Task: estimate the rVV10 result for Fe3Mn2Ge3 (space group No. 166) (remark: doubtful).
Answer: density of states within about 0.4 eV of the Fermi energy 0.785 states/eV per atom, spin polarization near EF 30.04 %, shear modulus (VRH average) 101.1 GPa, Hill Young's modulus EH 257.6 GPa, highest zone-center phonon frequency of the computed cell 307.4 cm⁻¹ and largest local magnetic moment (spin contribution) 2.427 Bohr magnetons

Task: estimate the r2SCAN meta-GGA result for substitutional lithium on the gallium site in Ga2ScLa (space group No. 123) (25% Li substitution).
Answer: density of states within about 0.4 eV of the Fermi energy 0.623 states/eV per atom

Q: What does r²SCAN+rVV10 give for substitutional hafnium on the titanium site in Ni2TiTe3 (space group No. 11) (site fraction 1/4)?
A: The density of states within about 0.4 eV of the Fermi energy is 0.761 states/eV per atom.

Task: estimate the DFT-LDA result for neutral interstitial hydrogen in ordered In0.75Al0.25P (space group No. 166) (supercell size: 32 atoms).
Answer: density of states within about 0.4 eV of the Fermi energy 0.355 states/eV per atom

Q: What does HSE06 hybrid DFT give for substitutional boron on the carbon site (next to 6 Hf) in Ta4Hf2C5 (space group No. 12) (site fraction 1/15)?
A: The density of states within about 0.4 eV of the Fermi energy is 0.246 states/eV per atom.

Task: estimate the HSE06 hybrid DFT result for Sc3SiTe2 (space group No. 12).
Answer: density of states within about 0.4 eV of the Fermi energy 0.328 states/eV per atom

Task: estimate the HSE03 result for Cu substituting for In in TiAl3-type Pd3In (space group I4/mmm) (1 in 8).
Answer: density of states within about 0.4 eV of the Fermi energy 0.412 states/eV per atom

Q: What does DFT-LDA give for a neutral nickel monovacancy (site 3 of 3) in ZnNi4Y2As3 (space group No. 115) (supercell size: 30 atoms)?
A: The density of states within about 0.4 eV of the Fermi energy is 0.601 states/eV per atom.

Q: What does r²SCAN+SOC give for W2Ta (space group No. 194)?
A: The density of states within about 0.4 eV of the Fermi energy is 0.732 states/eV per atom.

Task: estimate the r²SCAN+rVV10 result for CoRhSrSi2 (space group No. 119).
Answer: density of states within about 0.4 eV of the Fermi energy 0.385 states/eV per atom

Task: estimate the SOGGA11 result for a neutral molybdenum-on-nickel antisite in NiRhFeMo (space group No. 119) (supercell size: 36 atoms).
Answer: density of states within about 0.4 eV of the Fermi energy 0.995 states/eV per atom, spin polarization near EF -12.67 %, total spin moment per cell 18.9 Bohr magnetons and largest local magnetic moment (spin contribution) 2.104 Bohr magnetons

Task: estimate the DFT-LDA result for Ga2Ru2YB (space group No. 123).
Answer: density of states within about 0.4 eV of the Fermi energy 0.379 states/eV per atom

Task: estimate the HSE06 hybrid DFT result for Ni5Pt3Si4 (space group I-42m).
Answer: density of states within about 0.4 eV of the Fermi energy 0.278 states/eV per atom, shear modulus (VRH average) 67.00 GPa, Hill Young's modulus EH 180.7 GPa, highest zone-center phonon frequency of the computed cell 436.9 cm⁻¹, alloy formation enthalpy from the I4/mmm parent compounds Pt2Si and Ni2Si -32.70 meV atom⁻¹ and polycrystalline Poisson's ratio ν (Hill average) 0.349

Task: estimate the mBEEF result for substitutional antimony on the selenium site (site 6 of 6) in Mo2TiSe6 (space group No. 156) (site fraction 1/24).
Answer: density of states within about 0.4 eV of the Fermi energy 0.321 states/eV per atom

Q: What does r²SCAN+SOC give for a neutral scandium monovacancy (site 3 of 3) in BiSc5Se4 (space group No. 71) (supercell size: 30 atoms)?
A: The density of states within about 0.4 eV of the Fermi energy is 0.536 states/eV per atom.

Task: estimate the DFT (PBEsol) result for a neutral Ti vacancy (6-fold site) in Ti10NiSnSb4 (space group C2) (32-atom cell).
Answer: density of states within about 0.4 eV of the Fermi energy 1.145 states/eV per atom

Q: What does BEEF-vdW give for orthorhombic tungsten diphosphide?
A: The density of states within about 0.4 eV of the Fermi energy is 0.189 states/eV per atom.

Task: estimate the r2SCAN meta-GGA result for MgZr2In (space group P4/mmm).
Answer: density of states within about 0.4 eV of the Fermi energy 0.778 states/eV per atom

Q: What does r2SCAN meta-GGA give for PtFeTi2 (space group No. 123)?
A: The density of states within about 0.4 eV of the Fermi energy is 0.818 states/eV per atom.

Q: What does r2SCAN meta-GGA give for TiHfSc3N4 (space group No. 12)?
A: The density of states within about 0.4 eV of the Fermi energy is 0.355 states/eV per atom and the alloy formation enthalpy from the R-3m parent compounds Sc3Hf2N4 and Sc3Ti2N4 is 5.215 meV atom⁻¹.

Task: estimate the EV93 result for substitutional germanium on the indium site in InAu2 (space group No. 36) (site fraction 1/12).
Answer: density of states within about 0.4 eV of the Fermi energy 0.264 states/eV per atom

Task: estimate the HSEsol result for AuPd (space group No. 12).
Answer: density of states within about 0.4 eV of the Fermi energy 0.483 states/eV per atom

Task: estimate the DFT (PBEsol) result for CuMgSb (space group No. 62).
Answer: density of states within about 0.4 eV of the Fermi energy 0.150 states/eV per atom

Q: What does r2SCAN meta-GGA give for neutral interstitial oxygen in Pd3Pt3GeSi2 (space group No. 143) (supercell size: 27 atoms)?
A: The density of states within about 0.4 eV of the Fermi energy is 0.284 states/eV per atom.